The reaction O-GaMe2* + MeNH2 → O-GaMe(NHMe)* + CH4 (co-reactant's ligand exchange; following O-H* + GaMe3 → O-GaMe2* + CH4; the grafted Ga is bonded to one O and one OH of the surface) on α-cristobalite SiO2(101) with 4.9 single silanols per nm² (1.63 nm² cell) was studied in rev-vdW-DF2//r2SCAN+rVV10 (remark: not checked against measurements), where its net energy change from isolated reactants to isolated products equals -0.32 eV, its E(separated products) − E(separated reactants) at the best site found equals -0.79 eV, its energy of the adsorbed products relative to the separated reactants, prior to desorption equals -0.43 eV and its desorption energy of the gas-phase product equals 0.12 eV. the cleavage of the Ga–O bond by aqueous F⁻ in the Ga(OH)2(H2O)-OGa(OH)2(H2O) cluster model of Ga2O3 (3 added explicit waters, c(etchant) = 1 mol/L, via initial addition of the new group to the metal) was studied in ωB97M-V/SMD//B3LYP-D4 (remark: this method missed its lab check; includes the metal's uptake of water; the metal may hold too few waters; forms with a further bridge, which can be much lower, were left out), where its activation free energy from the separated reactants to the first transition state (Ga–F bond formation) at 25 °C equals 19.6 kJ mol⁻¹. Within harmonic transition-state theory on optB88-vdW//rev-vdW-DF2, the reaction BH3* + Cl* → BH2* + HCl* on the W(110) surface (remark: the same calculation in rev-vdW-DF2 missed its lab check on barriers) is found to have a log10 of the forward rate constant in site⁻¹ s⁻¹ at 200 °C and unit coverages of -8.8, a log10 of the forward rate constant in site⁻¹ s⁻¹ at 300 °C and unit coverages of -4.6, a log10 of the forward rate constant in site⁻¹ s⁻¹ at 400 °C and unit coverages of -1.6 and a log10 of the reverse reaction rate per site in s⁻¹ at unit coverages and 300 °C of 11.4. In at the coincidence-lattice interface between Ru(0001) and Al-terminated α-Al2O3(0001) (A = 0.76 nm² per solute, coincidence lattice of 3:1 surface meshes, azimuthal rotation 30°, Al2O3 strained by -1.6% and -1.6%) was studied in DFT (r2SCAN) (remark: this method missed its lab check; an idealized interface, with no sites tried inside the Al2O3; the cell's two interfaces act on each other across the thin layer; a lower structure may exist; a lower, rearranged form isn't counted), where its change in ideal work of separation per segregant atom, Rice-Wang thermodynamic model, segregant on the Ru fracture surface (negative if embrittling) equals -2.58 eV and its change in work of separation per unit area (solute on the Ru fracture surface) equals -0.54 J/m^2. Within PBEsol on r2SCAN+rVV10 geometries, a shorted capacitor of polar (Pca21) Hf0.5Zr0.5O2 (001) between Nb-ended NbN(111) electrodes (8 cation planes thick, ordered alloy, rock-salt NbN strained to fit the film, abrupt single-domain model, polarization counted from cubic fluorite, polarized from bottom to top, with one O moved from the film's outermost layer into the electrode at the top interface, one per 79 Å², neutral cell) (remark: the same calculation in r2SCAN+rVV10 missed its lab check; an electrode reconstructed; includes a change in the film far from the defect) is found to have an E(O moved into electrode) − E(O on its original site) of 2.28 eV. A Si atom (bonded to 3 O at 1.61 to 1.64 Å and 1 Si at 2.44 Å; 1.4 Å from the defect's centre; 4.3 Å into the amorphous SiO2 from the interface) at an O vacancy (charge 0; 4.8 Å into the amorphous SiO2 from the interface) in a stack of a-Al2O3 on a-SiO2 was studied in r2SCAN ΔSCF on HSE06 geometries (remark: atoms' shifts narrowly missed their lab check; one small model of the interface; the frozen core made Si's shifts 12% too large in test molecules), where its Si 2p XPS peak shift toward higher binding energy from the average position inside the amorphous SiO2 before the defect is introduced equals -0.76 eV. Within rev-vdW-DF2 on r2SCAN+rVV10 geometries, the reaction Se-Se + H2S → Se-SH + H-Se of one molecule with one Se-Se bond in non-crystalline GeSe2 (search over bonds of this kind, lowest result) (remark: barely checked against measurements; a learned potential made the glass; probably about 0.2 eV too low, to judge by coupled cluster on molecules; a higher saddle may lie on the way) is found to have an energy of the transition state with respect to the separated reactants (free molecule and glass) of 0.60 eV. Within HISS, Sn on Ga's site next to W on In's site in InGaZnO4 (space group P2/m) (with its cations ordered, on the In site with 6 O neighbours at a mean 2.19 Å, net spin 1 μB at charge +3 and 2 μB at charge +2) (remark: the same atoms are lower as another defect; the pair isn't bound at some charges; this method missed its lab check) is found to have a (3+/2+) triple donor level above the valence band of 2.73 eV and a (3+/2+) triple donor level below the conduction band of 1.31 eV. A pair made of a P dopant on a C site and an As dopant on a Si site in 4H-silicon carbide (h site of C, k site of Si, net magnetization 0 μB in the +2 charge state and 1 μB in the +1 charge state, +2 charge state in a metastable structure) was studied in hybrid DFT (HSE06) (remark: the same atoms are lower as another defect; one charge is never the lowest (negative U); the pair isn't bound at some charges), where its (2+/+) double donor level above the valence band equals 2.53 eV and its (2+/+) double donor level below the conduction band equals 0.61 eV. Within r2SCAN-D4/SMD//B3LYP-D4, the Ge-H bond of GeH3-H broken by aqueous OH⁻ in the presence of N(CH3)4⁺ (associative mechanism, 3 additional explicit waters, preformed etchant complex at 1 mol/L) (remark: this method missed its lab check; rough, as its top isn't a saddle; ωB97M-V's barriers for Ge and SiGe are far above those from measured etch rates) is found to have a Gibbs free energy barrier at 25 °C (largest rise from the reactants or any preceding minimum) of 114.7 kJ mol⁻¹ and a log10 of the per-bond transition state theory rate in s⁻¹ at 25 °C with 1 M preformed etchant complex of -7.3. H at an interstitial site in amorphous In-Ga oxide (In:Ga = 2:1 at. ratio) (180-atom cell, configuration 5) was studied in HISS + transition-state theory with r2SCAN prefactors (remark: a learned potential made the glass; the activation energy is too high, to judge by measurements), where its Arrhenius pre-exponential of the diffusivity as log10(D0 in cm²/s), q = +1, T = 100–400 °C equals -0.8. Within DFT (r2SCAN), an O atom (neighbours Ga at 1.85 Å (which has 4 O), Ga at 1.89 Å (4 O), Ga at 1.94 Å (3 O); 3.32 Å from the defect) at an O vacancy with one H 2.1 Å away (charge 0; as H on metal; the missing O was bonded to 3 Ga; the metals nearest to the vacant site are Ga at 1.7 Å, Ga at 2.2 Å, Ga at 2.4 Å, Ga at 3.2 Å and Ga at 3.4 Å) in amorphous In-Ga oxide (In:Ga = 1:5) (remark: a learned potential made the glass; this form is never the stable one in HSE06) is found to have a s-orbital spin population in the atom's PAW sphere of 0.010 electrons and an on-site p spin magnetisation within the PAW radius of 0.050 electrons. the aqueous conversion of [Ti(C6H4O2)(H2O)4]⁺ (octahedral, doublet, ligand bound by 2 phenolic O) to [Ti(C6H5O2)(OH)(H2O)4]⁺ (octahedral, doublet, ligand bound by 1 phenolic O, protonated at phenolic O) (balanced by liquid water; ligand, in any protonation state: catecholate) was studied in PBE0-D3(BJ)/SMD//B3LYP-D4 with no outer waters (remark: not checked against measurements), where its standard Gibbs energy change at 25 °C equals 10.2 kJ mol⁻¹. O trapped at a vacancy of Ta in Ta4N5 (space group I4/m) (O next to 3 Ta and 1 N, host N displaced off the lattice sites, including the vacancy's formation, O taken from O2 gas, removed Ta referred to the pure element) was studied in DFT (r2SCAN) (remark: not checked against measurements), where its solution energy E_sol excluding zero-point energy equals 1.84 eV and its zero-point-corrected energy of solution ΔE_sol equals 1.87 eV. Within r2SCAN+rVV10, a short-circuited RuO2(100)/Hf0.5Zr0.5O2(001)/RuO2(100) capacitor with a polar Pca2_1 film and O-terminated electrodes (8 cation planes thick, ordered alloy, rutile RuO2 strained to fit the film, abrupt single-domain model, polarization counted from cubic fluorite, with 1/2 H added for each outermost cation at its top interface, polarized away from the top interface) (remark: not checked against measurements; sensitive to spin; sensitive to spin in the reference capacitor; the reference film became distorted at an interface) is found to have a top-interface CBO shift from the stoichiometric-interface value of -0.61 eV. Sn at the coincidence interface of Ru(0001) with two sheets of graphene (substituting for Ru 3.3 Å from the interface plane, one solute atom per 0.82 nm², matched at 13:16 surface cells, rotated by 13.9°, graphene strained by -1% and -1%) was studied in r2SCAN+rVV10 (remark: not checked against measurements; an idealized interface, with no sites tried inside the graphene), where its E_seg relative to a substitutional site in bulk Ru (negative if bound) equals -0.09 eV. An In atom (bonded to 5 O and 1 H; to 5 O without the defect; 2.05 Å from the defect) at an O vacancy holding one H (charge +1; as H on metal; the missing O was bonded to 1 In and 2 Ga; nearest metals Ga at 1.8 Å, Ga at 1.9 Å, In at 2.1 Å, Ga at 3.0 Å and Ga at 3.3 Å) in amorphous ternary oxide containing indium and gallium in a mole ratio of 1 to 2 was studied in LAK on r2SCAN geometries (remark: such values missed their lab check, which had only other elements; a learned potential made the glass), where its QCC C_Q for In-115 equals 272 MHz. Ta–O bond cleavage in TaO(OH)2-OTaO(OH)2 (a cluster model of Ta2O5) by H2PO4⁻ in aqueous solution (3 added explicit waters, c(etchant) = 1 mol/L, via initial addition of the new group to the metal) was studied in ωB97M-V/SMD//B3LYP-D4 (remark: this method missed its lab check; the metal has fewer neighbors than in many solids, so may react far more easily than its film; the metal may hold too few waters; ωB97M-V's barriers on metals are below measured ones; forms with a further bridge, which can be much lower, were left out), where its Gibbs free energy of activation ΔG‡ at 25 °C for the greatest climb from the reactants or any previously reached minimum (whether or not on the path) equals 60.1 kJ mol⁻¹ and its per-bond log10 TST rate (rate in s⁻¹) for 1 M etchant at T = 25 °C equals 2.3. Mode I cleavage on (111) in cubic GaP (gallium phosphide) (space group F-43m, No. 216) (cleavage between adjacent Ga and P planes spaced 2.36 Å apart) was studied in r2SCAN+rVV10 on r2SCAN geometries (remark: not checked against measurements; may depend on the slab's thickness), where its relaxed work of separation W_sep in the 1×1 surface cell (both surfaces combined) equals 3.50 J/m^2 and its unrelaxed cleavage energy (total for both faces) equals 3.57 J/m^2. CO loss from cyclo[C(CH2CO)CHCHCHCH]* on Ir(100) to give cyclo[C(CH2)CHCHCHCH]* and CO* was studied in rev-vdW-DF2, where its r‡(C–C), breaking bond equals 2.07 Å, its absolute value of the transition-state imaginary frequency, frozen slab equals 490 1/cm, its net QTAIM charge on the adsorbate in the transition state equals -0.32 e and its zero-point energy correction to the forward activation energy equals -0.07 eV. Within r2SCAN with a full core hole, an O atom (neighbours Ga at 1.84 Å (which has 5 O), Ga at 1.85 Å (4 O), Ga at 1.86 Å (4 O)) in amorphous ternary oxide containing gallium and zinc in a mole ratio of 2 to 1 (pristine, quenched model 3, 1 eV broadening, energies calibrated against the measured ZnO peak) (remark: such values missed their lab check; a learned potential made the glass) is found to have an O K-edge absorption threshold (taken at a cross-section of 0.25 Mb) of 533.66 eV, a center of gravity of the O K-edge absorption from 528 to 548 eV of 538.84 eV, a position of the 1st of 3 absorption peaks at the O K edge of 536.7 eV, an O K-edge NEXAFS peak energy (2nd peak out of 3) of 539.0 eV and an O K-edge XAS peak energy E_peak (3rd of 3) of 544.7 eV. A pair made of a Ga dopant on a Si site and a Ga dopant on a Si site in zinc-blende SiGe (an ordered alloy, charge -1, spin 1/2, about C2v symmetry, nucleus: Si with 4 Ge at 2.37 to 2.41 Å, 2.37 Å from the atom with the most spin, mean of 2 alike) was studied in DD-PBE0 on HSE06 geometries (remark: the cell is far too small for this state), where its net spin within the atom's Voronoi cell equals 0.007 electrons. Within optB88-vdW//rev-vdW-DF2, H loss from Ti(CH3)Cl3* to give Ti(CH2)Cl3* and H* on the Al-terminated (110) facet of Al3Ti already carrying 10.0 Cl adatoms per nm² (1.4 nm² surface supercell) (remark: the same calculation in rev-vdW-DF2 missed its lab check on clean surfaces' barriers; the layer has a lower arrangement that the search missed; the surface itself rearranges; the layer rearranges into a higher form than its reference, and a lower one may exist; may include a further rebuilding of the surface; a lower path may have been missed) is found to have an Ea,app (from the gas-phase reactant) of 1.70 eV. Within harmonic transition-state theory on RPBE//rev-vdW-DF2, the reaction MoO(acac)2* → Mo(acac)2* + O* on Mo(111) (acac: acetylacetonate) is found to have a log10(kf/s⁻¹) at 200 °C of 6.3, a log10(kf/s⁻¹) at 300 °C of 7.4, a log10(kf/s⁻¹) at 400 °C of 8.2 and a log10 of the reverse reaction rate per site in s⁻¹ at unit coverages and 300 °C of 7.1.